Simulation summary

At the DFT-PBEsol level, cabriite (SnCuPd<sub>2</sub>) shows a mean atomic volume of 15.1 Å3/atom.
At the DFT-r2SCAN level, YAgSe2 in C2/m (on the lattice of YAgS2) shows an average nearest-neighbor distance ⟨d<sub>NN</sub>⟩ of 2.622 Å and a mean Se-site bond distance (CN = 5) of 2.730 Å.
At the WC level, Hf4MoSi3 in I4/mcm shows an average DOS within approximately ±0.4 eV of the Fermi level of 0.554 states/eV per atom.
According to DFT-r2SCAN, intermetallic Ni<sub>2</sub>CuSn in P4/mmm, No. 123 has a mass per unit volume of 9.610 g/cm³, an average nearest-neighbor distance ⟨d<sub>NN</sub>⟩ of 2.617 Å, a cell length a of 3.784 Å, a unit-cell parameter c of 3.616 Å and a mean Ni-site bond distance (CN = 12) of 2.637 Å.